Crystal  Space group  System  Functional  Result
cubic perovskite NbSrO<sub>3</sub>  Pm-3m, No. 221  -0.8% equibiaxial strain in (111)  CHGNet 0.3.0 (machine-learned potential)  energy relative to the unstrained cell 0.895 meV/atom; mean in-plane stress, positive in tension -1.405 GPa
NiSbSe4  C2/m  at 2 GPa  MS-B86bl  density of states within about 0.2 eV of the Fermi level 0.598 states/eV per atom